DFT results

monoclinic Ca2NpN3 (C2/m, monoclinic) by r2SCAN meta-GGA -> ρ × λ (worst axis) 909 ×10⁻¹⁶ Ω m², transport spin polarization 100 %
tetragonal HfPt8 (I4/mmm, tetragonal) by r2SCAN meta-GGA -> ρ × λ (worst axis) 8.18 ×10⁻¹⁶ Ω m²
tetragonal HfMoSn4 (I4/mcm, tetragonal) by r2SCAN meta-GGA -> ρ × λ (worst axis) 47.0 ×10⁻¹⁶ Ω m²
monoclinic Sr2Pd2Ag (C2/c, monoclinic) by r2SCAN meta-GGA -> ρ × λ (worst axis) 36.3 ×10⁻¹⁶ Ω m²